Calculated properties

formula & space group & case & method & remark & γ$_{surf}$ [J/m2] \\
\hline
Nb1 P2 Ta1 & No. 25 & (0 1 0) face, 5.0 Å thick layer & SevenNet-0 (machine-learned potential) & - & 2.1 \\
LaFeSi & P4/nmm & (100) surface, 8.1 Å film & GGA-PBE & doubtful: it includes the strain energy of another functional's geometry & 1.5 \\
Al1 Cu1 Ni2 & No. 25 & (1 1 0) face, 6.2 Å thick layer & r²SCAN & doubtful: it includes the strain energy of another functional's geometry & 1.6 \\
zinc-blende indium antimonide & No. 216 & (1 1 0) face, 11.6 Å thick layer & GGA-PBEsol & doubtful: it includes the strain energy of another functional's geometry & 0.4 \\
Na1 Sb1 Se1 Te1 & No. 160 & (11$\bar{2}$0) face, 6.3 Å thick layer & GGA-PBEsol & - & 0.5 \\
WC-type niobium nitride & - & (11$\bar{2}$0) face, 8.9 Å thick layer & GGA-PBE & - & 2.9 \\
Co2 Ni1 Si6 & No. 164 & (11$\bar{2}$0) face, 7.5 Å thick layer & BLYP & doubtful: it includes the strain energy of another functional's geometry & 0.9 \\
cesium strontium bromide & No. 62 & (1 0 0) face, 8.4 Å thick layer & PET-OMAD-S (machine-learned potential) & - & 0.2 \\
MgZnO2 & Pmc21 & (010) surface, 5.7 Å film & rigid-ion Morse (force field) & - & 1.2 \\
orthorhombic dicobalt phosphide & - & (0 0 1) face, 13.1 Å thick layer & r²SCAN & doubtful: it includes the strain energy of another functional's geometry & 2.2 \\
pyrite-type PtBi2 & Pa-3 & (001) surface, 13.4 Å film & rev-vdW-DF2 & doubtful: it includes the strain energy of another functional's geometry & 0.8 \\
N-phase sodium niobate & - & (11$\bar{2}$0) face, 11.0 Å thick layer & SevenNet-0 (machine-learned potential) & - & 0.8 \\
Ge1 Ni2 Si1 & No. 31 & (1 0 0) face, 5.1 Å thick layer & GGA-PBE & - & 1.5 \\
Mo3 Ta2 W1 & No. 38 & (0 1 0) face, 4.6 Å thick layer & EAM (force field) & - & 2.2 \\
α-quartz GeO2 & P3121 & (0001) surface, 9.4 Å film & MS2 & doubtful: it includes the strain energy of another functional's geometry & 1.1 \\
Au1 In1 Sn1 & No. 166 & (10$\bar{1}$1) face, 8.0 Å thick layer & PBE+D3 & doubtful: it includes the strain energy of another functional's geometry & 0.8 \\